Simulation summary

hydroxyl-terminated monoclinic HfO2(-111) with 2.3 terminal and 2.3 bridged OH per nm², band of the O-H stretch of weakly hydrogen-bonded OH bonded to Hf (the lower in wavenumber of 2 such; one mode per cell) at the reacting site after the step O-H* + HfI4 → O-HfI3* + HI, 1.3 nm² per periodic cell | GGA-PBEsol (remark: the product may have lower forms) | mean bond length ⟨r⟩ of the stretching bonds: 0.982 Å
BN in F-43m, H on N's site, charge +1, 1 unpaired electron, no free-carrier scattering, 1e20 defects/cm³ | r²SCAN + T-matrix and Boltzmann transport (remark: this method missed its lab check on dopants that give free carriers; the defect's scattering is probably a little low; leaves out scattering by the defect's spin or reorientation) | mean phonon-defect scattering rate τ⁻¹ at 3 THz from the force-constant perturbation V_K alone: 2.0 ns⁻¹ | mean phonon-defect scattering rate τ⁻¹ at 4 THz from the force-constant perturbation V_K alone: 13 ns⁻¹ | mean phonon-defect scattering rate τ⁻¹ at 6 THz from the force-constant perturbation V_K alone: 370 ns⁻¹ | mean phonon-defect scattering rate τ⁻¹ at 8 THz from the force-constant perturbation V_K alone: 48 ns⁻¹ | mean phonon-defect scattering rate τ⁻¹ at 12 THz from the force-constant perturbation V_K alone: 230 ns⁻¹ | mean phonon-defect scattering rate τ⁻¹ at 16 THz from the force-constant perturbation V_K alone: 150 ns⁻¹
interstitial Cl in amorphous In-Ga-Zn oxide (In:Ga:Zn = 1:2:1), at a site where it rests at charge -1 as a chloride ion, with Cl bonded to Zn at 2.27 Å, Zn at 2.67 Å, Fermi level at the conduction band minimum, against ½Cl2 | r²SCAN (remark: a learned potential made the glass; not checked against measurements; one site in one model) | formation energy in charge state -1: -0.69 eV
tin-doped monoclinic ZrO2, S.G. P21/c, 3.12% cation-site doping, 3.12% of O sites vacant and uncompensated, zero external stress, random alloy modelled by one Zr31SnO62 SQS | HSE (remark: not checked against measurements) | direction-averaged clamped-strain static permittivity: 19.7 | average high-frequency dielectric constant ε_∞: 4.73 | smallest principal static relative permittivity, strain-clamped: 16.8 | intermediate principal value of the clamped static dielectric tensor: 20.5 | largest principal static ε_r at constant strain: 21.7
InGaZnO4 in a low-density amorphous state at 5.24 g/cm³, Ga atom (bonded to 4 O at 1.82 to 1.88 Å) (the lower in coupling of 2 such), pristine, quenched model 7 | LAK on r²SCAN geometries (remark: such values missed their lab check; a learned potential made the glass) | C_Q(⁷¹Ga): -12.3 MHz
gas-phase reaction Ru(EtCp)Me(CO)2 + NH3 → Ru(EtCp)(NH2)(CO)2 + CH4 | transition-state theory on ωB97M(2)//PBE0-D3(BJ) (remark: not checked against measurements; the barrier from the reactants' complex may be much higher) | log10 of the pseudo-first-order rate coefficient (s⁻¹) at 200 °C under 100 Pa of the co-reactant: -24.6 | log10 of the pseudo-first-order rate coefficient (s⁻¹) at 300 °C under 100 Pa of the co-reactant: -19.8 | log10 of the pseudo-first-order rate coefficient (s⁻¹) at 400 °C under 100 Pa of the co-reactant: -16.4
aqueous conversion of [Ni(SO4)(OH)(H2O)4]⁻ (octahedral, triplet, ligand bound by 1 sulfuryl O) to [Ni(SO4)(OH)(H2O)3]⁻ (octahedral, triplet, ligand bound by 2 sulfuryl O), balanced by liquid water; ligand, in any protonation state: sulfate | PBE0-D3(BJ)/SMD//B3LYP-D4 with no outer waters (remark: not checked against measurements) | standard Gibbs energy change at 25 °C: 5.7 kJ/mol
single rhodium adatom on the bare NiSi(010) surface indexed in the Pnma setting with b as the smallest lattice parameter | RPBE (remark: the same calculation in r2SCAN+rVV10 missed its lab check on barriers; the thin slab distorts; the surface is metastable, as it has a lower form) | surface migration energy by the hopping mechanism, second easiest direction: 2.611 eV
gas-phase electron-impact dissociative ionization ICl2 + e⁻ → Cl⁺ + ICl + 2e⁻ | ωB97M-V//ωB97X-D3(BJ) (remark: not checked against measurements) | thermochemical onset at 0 K: 13.81 eV
Mg4Rh7P6 in Im-3m, structure optimized with r2SCAN | HSE06 + Boltzmann transport with a constant mean free path (remark: not checked against measurements) | Δρ_⊥/ρ_0 (orbital, averaged over three axes, Bλ = 100 T·nm): 0.72 % | Δρ_⊥/ρ_0 (orbital, averaged over three axes, Bλ = 1000 T·nm): 19 % | three-axis-averaged longitudinal orbital magnetoresistance at Bλ = 100 T·nm: 0.38 % | three-axis-averaged longitudinal orbital magnetoresistance at Bλ = 1000 T·nm: 8.5 %
amorphous In-Ga-Zn oxide (In:Ga:Zn = 3:1:2), O atom (neighbours Ga at 1.91 Å (which has 4 O), In at 2.14 Å (5 O), In at 2.14 Å (5 O); 2.58 Å from the defect) at an O vacancy (charge +2; the missing O was bonded to 3 In; nearest metals In at 2.1 Å, In at 2.2 Å, In at 2.6 Å, In at 2.7 Å and Zn at 3.6 Å) | r²SCAN ΔSCF (remark: not checked against measurements; a learned potential made the glass; without the cell's charged background, about 0.2 eV higher per unit of positive charge) | XPS chemical shift ΔE_b of the O 1s level relative to its mean in the defect-free film: 0.69 eV
Zr on Se's site in free-standing monolayer 1T-ZrSe2 | dielectric-dependent range-separated hybrid r²SCAN (remark: a shallow level, mostly set by the cell's size; depends on the cell's size; the same atoms are lower as another defect; such values missed their lab check) | (1+/0) charge transition level above the VBM: 1.33 eV | donor ionization energy (1+/0): 0.49 eV | (+1/0) transition level referenced to vacuum: -5.16 eV